DFT results

cadmium zinc oxide (CdZnO2) (#8), manganese at the zinc position, doped with 25% manganese, biaxially strained by +3% in the ordered crystal's own (10-10) plane / PBE (remark: doubtful: the moment doesn't fit the electron count, so bands are partly filled on this k-mesh) / net spin moment of the cell: 4.761 μB / largest spin moment on one atom: 3.683 μB